{"formula": "orthorhombic CaAg2SiSe4 (100) surface", "sg": "#23", "case": "7.0 Å thick", "xc": "MS-PBEl", "remark": "doubtful: it includes the strain energy of another functional's geometry", "surface energy [J/m²]": 0.1}
{"formula": "Rb2PdO2", "sg": "Cmc21", "case": "(010) surface, 5.6 Å film", "xc": "DFT-PBEsol", "surface energy [J/m²]": 0.3}
{"formula": "Na2FeSe2", "sg": "Ibam", "case": "neutral Fe interstitial, 30-atom cell", "xc": "HISS", "remark": "not the ground state", "net spin moment of the cell [μB]": 26, "largest spin moment on one atom [μB]": 3.554}
{"formula": "Ga6NP5", "sg": "C222", "case": "neutral O interstitial, 24-atom cell", "xc": "DFT (r2SCAN)", "largest shift of a host atom [Å]": 0.441}
{"formula": "monoclinic KNiCl3", "sg": "#12", "xc": "M06-SX", "remark": "doubtful: the run may have ended in a false, metastable or unconverged electronic or spin state", "calculated band gap [eV]": 1.3}
{"formula": "orthorhombic TiRu3P2 (010) surface", "sg": "#26", "case": "20.4 Å thick", "xc": "r²SCAN+D3(BJ)", "work function [eV]": 4.0}
{"formula": "orthorhombic La5Ge2Te", "sg": "#69", "case": "Bi_Ge (site 2 of 2), 1/8 substitution", "xc": "hybrid DFT (HSE06)", "substitution energy [eV]": 0.0}
{"formula": "orthorhombic Ba3Au (110) surface", "sg": "#63", "case": "8.4 Å thick", "xc": "hybrid DFT (HSE06)", "remark": "doubtful: it includes the strain energy of another functional's geometry", "surface energy [J/m²]": 0.4}
{"formula": "orthorhombic Al2O3", "sg": "#60", "case": "Mo_Al, 12.5% Mo doping", "xc": "hybrid DFT (HSE06)", "lattice constant a [Å]": 7.117, "lattice constant b [Å]": 4.872, "lattice constant c [Å]": 5.006, "mean distance from the doped site to its 6 nearest neighbours [Å]": 2.088, "change in volume per atom [%]": 4.891}
{"formula": "trigonal ordered HfPtS1.5Se2.5", "sg": "#156", "case": "Ta_Hf (site 2 of 2), 1/8 substitution", "xc": "r²SCAN+D3(BJ)", "lattice constant a [Å]": 3.656, "lattice constant c [Å]": 23.02, "mean distance from the doped site to its 6 nearest neighbours [Å]": 2.549, "change in volume per atom [%]": -1.022}
{"formula": "Y3GeTe2", "sg": "C2/m", "xc": "hybrid DFT (HSE06)", "calculated band gap [eV]": 0.0}
{"formula": "trigonal Ba5Cr5O14", "sg": "#164", "xc": "hybrid DFT (HSE06)", "remark": "not the ground state; doubtful", "calculated widest gap near the Fermi level [eV]": 1.785}
{"formula": "tetragonal Ir4Zn3Si", "sg": "#139", "case": "neutral Ir_Zn (14-fold site), 32-site supercell", "xc": "DFT (r2SCAN)", "mean outward shift of the defect site's first shell of neighbours [Å]": 0.015, "largest shift of a host atom [Å]": 0.101}
{"formula": "SrCu3O4", "sg": "Pm-3n", "case": "neutral F interstitial, 32-atom cell, from the pure elements", "xc": "optB88-vdW", "remark": "doubtful: it includes the strain energy of another functional's geometry", "defect formation energy [eV]": -0.3}
{"formula": "orthorhombic SrAuP", "sg": "#47", "case": "neutral V_Sr (next to 4 Au and 8 P), 24 atoms per supercell, pure elements as reference", "xc": "PET-OMAD-S (machine-learned potential)", "defect formation energy [eV]": 3.4}
{"formula": "hexagonal V4AgGaC2", "sg": "#187", "xc": "BEEF-vdW", "density of states within about 0.4 eV of the Fermi level [states/eV per atom]": 0.638}
{"formula": "monoclinic Pd4Au3In2 (001) surface", "sg": "#12", "case": "8.3 Å thick", "xc": "r²SCAN+rVV10", "remark": "doubtful", "density of states within about 0.2 eV of the Fermi level [states/eV per atom]": 0.339}
{"formula": "monoclinic Hf2S3 (010) surface", "sg": "#12", "case": "15.9 Å thick", "xc": "HSE03", "calculated band gap [eV]": 0.0}
{"formula": "rhombohedral Ba4Ag2Ga", "sg": "#166", "case": "neutral V_Ga, 28 atoms per supercell, pure elements as reference", "xc": "DFT-PBEsol", "defect formation energy [eV]": 0.8}
{"formula": "CdHfF6", "case": "(001) film, about 8 Å thick, with Br for the outermost F", "xc": "hybrid DFT (HSE06)", "ionization potential [eV]": 8.6}
{"formula": "tetragonal MoSi", "sg": "#129", "case": "neutral V_Si, 32-site supercell", "xc": "hybrid DFT (HSE06)", "density of states within about 0.4 eV of the Fermi level [states/eV per atom]": 0.302}
{"formula": "trigonal ordered Cs0.5K0.5ZnAs", "sg": "#164", "case": "neutral As_i, 24 atoms per supercell, pure elements as reference", "xc": "r²SCAN+SOC", "remark": "doubtful: it includes the strain energy of another functional's geometry", "defect formation energy [eV]": 1.6}
{"formula": "monoclinic WSTe", "sg": "#6", "case": "nanosheet, 1 layer thick", "xc": "sX-LDA", "calculated band gap [eV]": 1.4}
{"formula": "tetragonal TiTa2Fe3", "sg": "#123", "case": "Cu_Fe (14-fold site), 1/12 substitution", "xc": "DFT (r2SCAN)", "remark": "doubtful", "substitution energy [eV]": 0.5}